HfZrO4 in Pc, neutral O vacancy (site 1 of 4), 24-atom cell, from the pure elements | GGA-PBEsol (remark: doubtful: it includes the strain energy of another functional's geometry) | formation energy: 6.5 eV
GaN (gallium nitride), neutral F in an interstitial position (F_i), N-rich chemical potentials, 36 atoms per supercell, biaxial ε_∥ = +1% in (0001) | PBE+D3 (remark: doubtful: it includes the strain energy of another functional's geometry) | formation energy: 1.1 eV
SiGe7 in Pmm2, neutral Ge vacancy (site 2 of 5), 32-atom cell, Si-rich | MACE-MPA-0 (machine-learned potential) | formation energy: 1.8 eV
ordered W0.75Mo0.25S1.25Se0.75 in Cm, neutral vacant S site (Vac_S) (site 3 of 5), 24-atom simulation cell, with respect to the elemental phases | PBE+D3(BJ) | formation energy: 3.5 eV
Hg3Zn3Se5Te in P3m1, neutral Hg interstitial (Hg_i), 36-atom simulation cell, with respect to the elemental phases | GGA-PBEsol | formation energy: 1.0 eV
RbAuSe in Cmcm, neutral Rb-on-Au antisite (Rb_Au), +1.5% biaxial (001) strain, 24-atom supercell, elemental reference states | r²SCAN (remark: doubtful: it includes the strain energy of another functional's geometry) | formation energy: -0.2 eV
Mo2CuNiAl8 in P4/mmm, neutral Ni-on-Mo antisite (Ni_Mo) (next to 8 Al and 2 Cu), 24-atom simulation cell, with respect to the elemental phases | GGA-PBEsol | formation energy: 0.7 eV
ordered PbS0.5Se0.5 in R-3m, neutral Pb-on-Se antisite (Pb_Se), 52-atom simulation cell, with respect to the elemental phases | r²SCAN (remark: doubtful: it includes the strain energy of another functional's geometry) | formation energy: 3.3 eV
MnS (manganese sulfide) in R-3m, neutral vacant Mn site (Vac_Mn), 28-atom simulation cell, Mn-rich chemical potentials | PET-OMat-S (machine-learned potential) | formation energy: 0.0 eV
ordered CsCl0.5I0.5 in R-3m, neutral I-on-Cl antisite (I_Cl), 28-atom simulation cell, with respect to the elemental phases | GGA-PBE (remark: doubtful: it includes the strain energy of another functional's geometry) | formation energy: 1.2 eV
CdHg2SeTe2 in P3m1, neutral Se-on-Te antisite (next to 1 Cd and 3 Hg), 24-atom cell, from the pure elements | r2SCAN+D3(BJ)-ATM | formation energy: -0.2 eV
CoNi3Si8 in Cmmm, neutral Si vacancy (next to 2 Co, 2 Ni and 6 Si), 24-atom cell, from the pure elements | MACE-MPA-0 (machine-learned potential) | formation energy: 1.2 eV
MoSeTe, neutral vacant Te site (Vac_Te) in a sheet, 36-atom simulation cell, with respect to the elemental phases | LDA (remark: doubtful: it includes the strain energy of another functional's geometry) | formation energy: 2.0 eV
GeSi11 in Cm, neutral Si vacancy (site 11 of 11), 36-atom cell, Ge-rich | optB88-vdW (remark: doubtful: it includes the strain energy of another functional's geometry) | formation energy: 3.1 eV
Rb6PAs in P-6m2, neutral Rb vacancy (next to 3 As, 1 P and 7 Rb), 24-atom cell, from the pure elements | PBEsol+D3(BJ) (remark: doubtful: it includes the strain energy of another functional's geometry) | formation energy: 1.1 eV
ZrWAl6 in C2/m, neutral Zr-on-Al antisite (Zr_Al) (next to 8 Al, 2 W and 2 Zr), in-plane biaxial strain of +1%, (001)-oriented ({101} in the tetragonal setting), supercell size 24 atoms, elemental reference states | MACE-MPA-0 (machine-learned potential) | formation energy: 0.8 eV
MgPb2SSe2 in P-3m1, neutral Pb-on-Mg antisite (Pb_Mg), 24-atom simulation cell, with respect to the elemental phases | r²SCAN | formation energy: 1.7 eV
ordered In0.5Al0.5N in I-42d, neutral vacant Al site (Vac_Al), 32-atom simulation cell, with respect to the elemental phases | PET-OMat-S (machine-learned potential) | formation energy: 9.3 eV
ordered Ga0.4Al0.6P0.2Sb0.8 in Cm, neutral Sb-on-Al antisite (Sb_Al) (next to 3 P and 1 Sb), 30-atom simulation cell, with respect to the elemental phases | r²SCAN | formation energy: 1.4 eV
AlSb (aluminum antimonide), neutral vacant Sb site (Vac_Sb), 54-atom simulation cell, Sb-rich chemical potentials | PET-OMat-S (machine-learned potential) | formation energy: 3.4 eV
rocksalt hafnium carbide in Fm-3m, neutral H in an interstitial position (H_i), 32-atom simulation cell, with respect to the elemental phases | GGA-PBE | formation energy: 0.9 eV
ZrTaC2 in R-3m, neutral vacant Ta site (Vac_Ta), 28-atom simulation cell, with respect to the elemental phases | SevenNet-0 (machine-learned potential) | formation energy: 5.3 eV
orthorhombic PtSi in Pnma, neutral Si vacancy, under -2% of biaxial strain in the (001) plane, 32-atom cell, Pt-rich | GGA-PBEsol | formation energy: -0.9 eV
Li3AsO4 (lithium arsenate) in Pmn21, neutral Li interstitial (Li_i), 32-atom simulation cell, with respect to the elemental phases | r²SCAN | formation energy: 1.5 eV